crystal & space group & theory & remark & B_0 [GPa] \\
\hline
trigonal BaNa2S2 & P-3m1 & DFT (PBEsol) & - & 37 \\
monoclinic ordered ZnSnAs0.5Sb1.5 & C2 & SevenNet-l3i5 (machine-learned potential) & - & 44 \\
BaSrH3I & C2/m & DFT (PBEsol) & - & 33 \\
tetragonal Mg4RbSb3 & P4/mmm & DFT (PBEsol) & - & 23 \\
SrMg2Pt & R3m & DFT (PBEsol) & - & 41 \\
orthorhombic Mn2SiSnY & Cmcm & DFT (PBEsol) & - & 113 \\
Mg2Sn3S5 & R-3m & DFT (PBEsol) & - & 65 \\
monoclinic Ce3SSe2Te3Tl3 & Cm & PET-OMat-S (machine-learned potential) & - & 29 \\
tetragonal AlGaPoS4 & I-4 & rVV10+SOC & - & 24 \\
Ba2MgSeO6 & Fm-3m & hybrid DFT (HSE06) & - & 129 \\
BaGa2Sb & P4mm & DFT (PBEsol) & - & 36 \\
orthorhombic Ag5Au3V2 & Amm2 & DFT (PBEsol) & doubtful & 139 \\